First-principles data

crystal; space group; system; functional; result
CuSbTe; P2₁3, cubic; iodine at the tellurium position (I_{Te}), 1 out of 8; DFT-PBEsol; electronic DOS in a window of about ±0.4 eV centered on the Fermi energy 0.490 states/eV per atom
2H-SnS2; P-3m1; Au substituting for Sn, 1 in 9; r2SCAN+rVV10; ΔE_sub 2.37 eV
SiSn; Pnnm, orthorhombic; (001) surface, 10.6 Å layer with hydrogen surface passivation; LAK; CBM depth below vacuum 3.16 eV
RbAlPH; P6₃mc, hexagonal; -; DFT (LDA); calculated minimum vertical band gap 2.444 eV
InGaSSe; -; Pb substituting for Ga in a sheet, 1 in 9; r2SCAN+rVV10; "calculated widest DOS gap near the Fermi level EF 0.693 eV; calculated occupied-unoccupied gap 0.296 eV"
Sr₄CaAl₉; R-3m, rhombohedral; gallium at the aluminum position (Ga_{Al}) (site 1 of 3), x_Ga = 3.7%; v2-sregTM; electronic DOS in a window of about ±0.4 eV centered on the Fermi energy 0.441 states/eV per atom
W3Se2Te4; P3m1; -; DFT (LDA); "calculated widest DOS gap near the Fermi level EF 0.436 eV; calculated occupied-unoccupied gap 0.436 eV"
Ca2ZrO4; Pbam; (010) surface, 19.6 Å film; DFT-PBEsol; CBM depth below vacuum 1.46 eV